DFT results

Compound	Functional	Remark	Result	experiment
amorphous Si1O1.45N0.36 on Si3Ge	r²SCAN with hybrid band edges	a learned potential made the glass; this method failed its lab check	Ec(Si₁O₁.₄₅N₀.₃₆) - Ec(Si₃Ge) 3.09 eV; Ev(Si₃Ge) - Ev(Si₁O₁.₄₅N₀.₃₆) 3.392 eV	-
C2/c Y₂SiO₅(201̄) contacted by Pnma Co₂Si(100)	r²SCAN+rVV10 with HSE06 band edges	this method failed a lab check: a barrier's change between two metals on one substrate	n-type barrier height 2.48 eV; p-type barrier height 4.08 eV	-
P3̄m1 La₂O₃(011̄1) contacted by P6₃/mmc Os(101̄0)	r²SCAN+rVV10 with HSE06 band edges	this method failed a lab check: a barrier's change between two metals on one substrate	n-type barrier height 2.32 eV; p-type barrier height 2.95 eV	-
TiNi2Ga on Si(110)	r²SCAN with HSE06 band edges	this method failed its lab check	n-type barrier height 0.38 eV; p-type barrier height 0.74 eV	-
InGaP₂(001) with a NbIr overlayer	r²SCAN with HSE06 band edges	this method failed its lab check	n-type barrier height 0.69 eV; p-type barrier height 1.04 eV	-
P4̄m2 InGaSb₂(100) [zincblende (110)] contacted by Pm3̄m TbHg(110)	r²SCAN+rVV10 with HSE06 band edges	this method failed a lab check: a barrier's change between two metals on one substrate; 4f levels left out	n-type barrier height -0.11 eV; p-type barrier height 0.22 eV	-
Amm2 BaTiO₃(100) contacted by P2₁3 CoSi(100)	r²SCAN+rVV10 with HSE06 band edges	this method failed a lab check: a barrier's change between two metals on one substrate	n-type barrier height 0.29 eV; p-type barrier height 3.23 eV	-
Fm-3m YB12(110) on Pna21 ZnSiN2(010)	r²SCAN+rVV10 with HSE06 band edges	this method failed a lab check: a barrier's change between two metals on one substrate	n-type barrier height 2.14 eV; p-type barrier height 2.74 eV	-
Pmn2₁ Cu₃PSe₄(110) contacted by Im3̄m Nb(100)	r²SCAN+rVV10 with HSE06 band edges	this method failed a lab check: a barrier's change between two metals on one substrate	n-type barrier height 0.69 eV; p-type barrier height 0.38 eV	-
4H-SiC covered by Al₀.₉Ca₀.₁O₁.₄₅	r²SCAN with hybrid band edges	a learned potential made the glass; this method failed a lab check: barrier for electrons	Ec(Al₀.₉Ca₀.₁O₁.₄₅) - Ec(4H-SiC) 0.783 eV	-
PtSb on BAs(001)	r²SCAN with HSE06 band edges	this method failed its lab check	n-type barrier height 1.34 eV; p-type barrier height 0.42 eV	-
β-Ga₂O₃(001) with a Cr₃Ge overlayer	r²SCAN with HSE06 band edges	this method failed its lab check	n-type barrier height 0.72 eV; p-type barrier height 3.47 eV	-
amorphous Y0.9Hf0.1O1.55 on SiGe3	r²SCAN with hybrid band edges	a learned potential made the glass; this method failed its lab check	Ec(Y₀.₉Hf₀.₁O₁.₅₅) - Ec(SiGe₃) 2.135 eV; Ev(SiGe₃) - Ev(Y₀.₉Hf₀.₁O₁.₅₅) 2.794 eV	-
6H-SiC(0001) with a Ti₅Si₃ overlayer	r²SCAN with HSE06 band edges	this method failed its lab check	n-type barrier height 0.95 eV; p-type barrier height 1.96 eV	Ti5Si3 on SiC (α): Schottky barrier for electrons = 0.9 eV (n-type, polycrystalline silicide contact)
Si(111) with a PtSi overlayer, with interfacial B	r²SCAN with HSE06 band edges	this method failed its lab check	n-type barrier height 0.91 eV; p-type barrier height 0.21 eV	-
MoSi₂N₄ monolayer/NiSi₂(111) interface	r²SCAN+rVV10 with HSE06 band edges	this method failed a lab check: a barrier's change between two contacts, against spectra	n-type barrier height 0.861 eV; p-type barrier height 1.516 eV	-
InGaP₂(110) with a Cr₃Si overlayer	r²SCAN with HSE06 band edges	this method failed a lab check: a barrier's change between two contacts on one III–V crystal; this method failed a lab check: a barrier's change between two nitrides or other such compounds on Si or Ge	n-type barrier height 0.65 eV; p-type barrier height 1.08 eV	-
Pmc2₁ AlInN₂(100) [wurtzite (11-20)] contacted by Pm3̄m Ti₃AlC(110)	r²SCAN+rVV10 with HSE06 band edges	this method failed a lab check: a barrier's change between two metals on one substrate	n-type barrier height 0.27 eV; p-type barrier height 2.24 eV	-
Ge(111) with a Li overlayer	r²SCAN with HSE06 band edges	-	n-type barrier height 0.46 eV; p-type barrier height 0.20 eV	-
Pm3̄m KZnF₃(100) contacted by P6₃mc MoN(101̄0)	r²SCAN+rVV10 with HSE06 band edges	this method failed a lab check: a barrier's change between two metals on one substrate	n-type barrier height 1.55 eV; p-type barrier height 4.82 eV	-
phosphorene monolayer/Td-WTe₂ interface	r²SCAN+rVV10 with HSE06 band edges	this method failed a lab check: a barrier's change between two contacts, against spectra	n-type barrier height 0.875 eV; p-type barrier height 0.642 eV	-
antimonene monolayer/Ru(112̄0) interface	r²SCAN+rVV10 with HSE06 band edges	the sheet didn't stay whole; this method failed a lab check: a barrier's change between two contacts, against spectra	n-type barrier height 1.002 eV; p-type barrier height 0.467 eV	-
I222 Ag₂BaSnS₄(001) contacted by P4/mmm FeNi(001)	r²SCAN+rVV10 with HSE06 band edges	this method failed a lab check: a barrier's change between two metals on one substrate	n-type barrier height 1.01 eV; p-type barrier height 0.31 eV	-
GaP(100) with a TaRh₃ overlayer	r²SCAN with HSE06 band edges	this method failed its lab check	n-type barrier height 1.02 eV; p-type barrier height 1.21 eV	-
ZnO(0001) with a Hf₅Ga₃ overlayer	r²SCAN with HSE06 band edges	this method failed its lab check	n-type barrier height -0.41 eV; p-type barrier height 2.91 eV	-
Pnma CaZrO₃(010) contacted by Pm3̄m HoMg(110)	r²SCAN+rVV10 with HSE06 band edges	this method failed a lab check: a barrier's change between two metals on one substrate; 4f levels left out	n-type barrier height 0.83 eV; p-type barrier height 4.80 eV	-
diamond(111) with a ScAs overlayer	r²SCAN with HSE06 band edges	this method failed its lab check	n-type barrier height 3.88 eV; p-type barrier height 1.41 eV	-
6H-SiC(0001̄) with a Pd₂B overlayer	r²SCAN with HSE06 band edges	this method failed its lab check	n-type barrier height 0.86 eV; p-type barrier height 2.05 eV	-
ZnSe(110) with a NiSi₂ overlayer	r²SCAN with HSE06 band edges	this method failed a lab check: a barrier's change between two contacts on one III–V crystal; this method failed a lab check: a barrier's change between two nitrides or other such compounds on Si or Ge	n-type barrier height 1.04 eV; p-type barrier height 1.25 eV	-
Au on AlAs(110)	r²SCAN with HSE06 band edges	this method failed a lab check: a barrier's change between two contacts on one III–V crystal; this method failed a lab check: a barrier's change between two nitrides or other such compounds on Si or Ge	n-type barrier height 1.10 eV; p-type barrier height 0.89 eV	Au on AlAs: Schottky barrier for electrons = 1.2 eV (300 K), Schottky barrier for holes = 0.96 eV (interface Fermi level above valence band maximum)
Pmc2₁ ScAlN₂(010) [wurtzite (10-10)] contacted by P6₃/mmc Be(0001)	r²SCAN+rVV10 with HSE06 band edges	this method failed a lab check: a barrier's change between two metals on one substrate	n-type barrier height 2.22 eV; p-type barrier height 1.99 eV	-
InGaSb₂ covered by Zn₀.₆Y₀.₄O₀.₇₃N₀.₃₁	r²SCAN with hybrid band edges	a learned potential made the glass; this method failed its lab check	Ec(Zn₀.₆Y₀.₄O₀.₇₃N₀.₃₁) - Ec(InGaSb₂) 1.271 eV; Ev(InGaSb₂) - Ev(Zn₀.₆Y₀.₄O₀.₇₃N₀.₃₁) 1.633 eV	-